Calculated properties

GGA-PBEsol run on Mg2GeSiO6 [R3], neutral Mg vacancy (site 1 of 2), 40-atom cell, from the pure elements finished: ΔE_f = 8.68 eV